Simulation summary

Cd3ZnSTeSe2 (space group Amm2) was studied in vdW-DF2, where its bulk modulus K equals 37 GPa.

Rb₃O₄F (space group I4/mmm, tetragonal) was studied in SevenNet-0 (machine-learned potential), where its mean atomic volume equals 22 Å^3/atom.